DFT results

crystal, space group, method, remark, E_form [eV/atom]
RbFeGaF6, P312, rSCAN, doubtful: it includes the strain energy of another functional's geometry, -2.77
TaCrMo2N4, "P-3m1, no. 164", MACE-MPA-0 (machine-learned potential), -, -0.56
B4P3Sb, "Amm2, no. 38", DFT-r2SCAN, -, -0.16
GaAlAu10Ca2, "P-4m2, no. 115", DFT-r2SCAN, doubtful: it includes the strain energy of another functional's geometry, -0.48
B2Al2AsSb3, "Fmm2, no. 42", PET-OMat-S (machine-learned potential), -, 0.22
Sn4PtNiFe2Nb4, "I-4, no. 82", AM05, -, -0.35
ZrBa2GeO6, "P4/mmm, no. 123", DFT-HSE06, -, -2.87
ZnSbP, "P3m1, no. 156", MACE-MPA-0 (machine-learned potential), -, 0.11